formula & case & method & remark & lower limit of log10 of the uptake rate on Mo(110) over that on methylated SiO2 (250 °C) & lower limit of log10 of the uptake rate on Mo(110) over that on methylated SiO2 (400 °C) & lower limit of log10 of the uptake rate on Mo(110) over that on methylated SiO2 (550 °C) & upper limit of log10 of the uptake rate on Mo(110) over that on methylated SiO2 (250 °C) & upper limit of log10 of the uptake rate on Mo(110) over that on methylated SiO2 (400 °C) & upper limit of log10 of the uptake rate on Mo(110) over that on methylated SiO2 (550 °C) \\
\hline
bare Mo(110) versus amorphous SiO2 with 4.1 Si-CH3 per nm² & initial uptake of MoCl5 after the inhibitor aniline (100 Pa; a layer with a one-molecule gap in each cell wherever it stays), precursor at 10 Pa & transition-state theory on r²SCAN+rVV10 (no better than guessing on published processes) & this method missed its lab check on sticking probabilities; first steps on ideal surfaces, not a film's selectivity; one patch of a glass that a learned potential made; the limits are for a further step that takes 1 s or no time; the slab may have a lower form; this approach missed its lab check on selectivity; uptake on Mo(110) may be too high; uptake on methylated SiO2 is rough & 18.3 & 15.4 & 13.5 & 21.9 & 18.2 & 15.8 \\